Computed values

Ir (Fm-3m), freestanding (111) thin film (t = 0.67 nm), slab of 3 atomic layers, ordered N adlayer (7.8 atoms/nm²) on the top surface, 300 K, transport along [10-1]
functional: PBEsol on rescaled r2SCAN geometries
remark: not checked against measurements
ballistic Landauer conductance per unit width at μ − EF = -0.2 eV: 12.2 G₀/nm
ballistic Landauer conductance per unit width at μ − EF = -0.1 eV: 12.1 G₀/nm
ballistic Landauer conductance per unit width at μ − EF = +0.1 eV: 11.3 G₀/nm
ballistic Landauer conductance per unit width at μ − EF = +0.2 eV: 11.0 G₀/nm

BCl3 on Ni(111)
functional: RPBE//rev-vdW-DF2
remark: the same calculation in rev-vdW-DF2 missed its lab check
adsorbate binding energy (negative = attractive): 0.16 eV
E_f [HCl(g)/BH3(g)/H2(g) reference]: -1.97 eV

amorphous Ga-Zn-O with Ga:Zn = 2:1, Ga atom (bonded to 4 O; 3.92 Å from the defect) at interstitial H (charge -1; as a hydroxyl; nearest metals Ga at 2.4 Å, Zn at 2.4 Å, Ga at 2.7 Å, Ga at 2.9 Å and Ga at 2.9 Å)
functional: r²SCAN
remark: not checked against measurements; a learned potential made the glass; metals trap two of the electrons, and in HSE06 such forms are almost never as stable as charge +1; includes a lasting rearrangement of the glass; without the cell's charged background, about 0.2 eV higher per unit of positive charge; with the core hole its sign may differ
initial-state Ga 1s core-level binding energy shift relative to the Ga average in the defect-free film: 0.41 eV
ΔEB(Ga 1s, initial state) with respect to the same site in the defect-free cell: 0.26 eV

dissociation of Al(CH3CH(CH3)O)Cl2* into Al(CH3CH(CH3)O)Cl* and Cl* on Al-terminated γ-TiAl(110)
functional: harmonic transition-state theory on rev-vdW-DF2
remark: this method missed its lab check on barriers
log10(k1/s⁻¹), forward step, T = 200 °C: 9.8
log10(k1/s⁻¹), forward step, T = 300 °C: 10.4
log10(k1/s⁻¹), forward step, T = 400 °C: 10.7
lg(k_rev/s⁻¹) at 300 °C, site-normalised, unit coverages: 12.4
log10 of the reactive uptake coefficient per gas-surface collision at T = 300 °C: 0.0

(100) ScF3 at the fivefold site, reaction Sc* + F* + CH4(g) → Sc(CH3)* + HF(g) at a top Sc atom (originally bonded to 5 F), in-plane supercell area: 1.62 nm2
functional: HSE06-D3(BJ)//r2SCAN+rVV10
remark: not checked against measurements; a state may be metastable
reaction energy for uptake of the ligand: 2.92 eV

gas-phase dissociative ionization e⁻ + Zr(OMe)4 → Zr(OMe)3⁺ + OCH3 + 2 e⁻
functional: ωB97M-V//ωB97X-D3(BJ)
remark: not checked against measurements
thermochemical threshold at 0 K: 10.69 eV

freestanding ZrO2 membrane with (110) faces and 6 cation layers, derived from the tetragonal P42/nmc polymorph, indexed with a = 3.6 Å, b = 3.6 Å, c = 5.2 Å, coverage of 1 NH3 per 26 Å² on each surface
functional: HSE06 on r2SCAN+rVV10 geometries
remark: not checked against measurements; it may have no barrier to the lower form; sensitive to the arrangement of H; only metastable; the k-mesh can miss a band edge
ionisation energy on the higher-vacuum-level side: 6.94 eV
E_vac − E_VBM at the surface with the lower E_vac: 6.87 eV
electron affinity Eea of the termination with the higher vacuum energy: 1.70 eV
electron affinity Eea of the termination with the lower vacuum energy: 1.64 eV
calculated bandgap energy (counting any surface states): 5.24 eV

low-density amorphous InGaZnO4 (5.24 g/cm³), O atom (bonded to 2 Ga and 1 Zn; 2.85 Å from the defect) at an O vacancy holding one H (charge -1; as H on metal; the missing O was bonded to 2 Ga and 1 Zn; nearest metals Ga at 2.0 Å, Ga at 2.2 Å, In at 2.6 Å, Zn at 2.6 Å and Ga at 3.3 Å)
functional: HSE06 on r2SCAN geometries
remark: such values missed their lab check; a learned potential made the glass; it may ionize in a larger cell; metals trap two of the electrons, and in HSE06 such forms are almost never as stable as charge +1
¹⁷O quadrupole coupling C_Q (eQV_zz/h): -4.99 MHz

fcc Al(111) with 8.1 O atoms per nm², deposited at random and annealed, mean of 2 samples, 111 Å² surface cell
functional: r²SCAN
remark: not checked against measurements
k∥-conserving fraction of electron reflection: 0.31
fraction of electron reflection that is interband: 0.11

substitutional Zn atom in the top layer of Ta(110)
functional: RPBE on rescaled rev-vdW-DF2 geometries
remark: the same calculation in rev-vdW-DF2 missed its lab check on pure metals
Zn_Ta defect formation energy with chemical potentials from solid Zn and solid Ta: -0.31 eV
E_seg (vs. equivalent site 4.6 Å deep, negative when this site is preferred): -0.71 eV

NH3 adsorbed on AlN(0001), with NH2 on three in four of the top Al atoms and NH3 on the rest, coverage 1.00 per nm², intact
functional: RPBE-D3//r2SCAN+rVV10
remark: not checked against measurements; the slab has an unscreened polarization field
electronic adsorption energy ΔE_ads, exothermic negative: -0.22 eV

niobium copper silicide Nb4CuSi (P4/mcc), r²SCAN geometry
functional: r2SCAN with spin–orbit coupling + Boltzmann transport with a constant mean free path
remark: the same calculation in r2SCAN missed its lab check; the mean Hall coefficient's sign depends on the scattering that is assumed; so anisotropic that a polycrystal's value can lie far from the mean
ordinary Hall coefficient for B ∥ a and ωcτ ≪ 1 at 295 K (RH < 0 for electrons): -1.34 ×10⁻¹⁰ m³/C
low-field ordinary RH (295 K, H ∥ c): 2.91 ×10⁻¹⁰ m³/C
orientationally averaged weak-field ordinary Hall coefficient at 295 K: 0.079 ×10⁻¹⁰ m³/C